HSE06 (relaxed in HSE06) + transition-state theory with r2SCAN prefactors predicts that interstitial hydrogen in amorphous indium tin zinc oxide (In:Sn:Zn = 3:1:2) (remark: a learned potential made the glass; the activation energy is too high, to judge by measurements on In-Ga-Zn oxides) has a standard deviation among samples of the activation energy of the defect diffusivity D, charge +1, 100 to 400 °C of 0.06 eV.
HSE06 + transition-state theory with r2SCAN prefactors gives H_i defect in amorphous Ga-Zn oxide, cation ratio Ga:Zn = 1:2 (remark: a learned potential made the glass; the activation energy is too high, to judge by measurements) a standard deviation among samples of the activation energy of the defect diffusivity D, charge +1, 100 to 400 °C of 0.16 eV.